First-principles data

formula & system & theory & remark & result \\
\hline
fcc Cu(111) junction with an Cl areal density of 12 × 10¹⁸ m⁻² between the two Cu leads & listed from the bottom up, close-packed rows parallel, the two leads aligned & r²SCAN & this method missed its lab check; an idealized interface; a small or negative work is unsure & work of separation (at the weakest cut) 0.06 J/m² \\
(41-53) twin boundary in ruthenium with the hexagonal close-packed structure & - & r²SCAN & not checked against measurements & work of separation 4.65 J/m² \\